Compound	Space group	System	Functional	Density of states within about 0.4 eV of the Fermi energy [states/eV per atom]	Strain energy Es [meV atom⁻¹]	avg. in-plane stress (+ = tension) [GPa]
Al3B3Sb4As2	P3m1	-2.4% (0001) biaxial strain, out-of-plane dimension fixed	r²SCAN	0.130	14.35	-4.451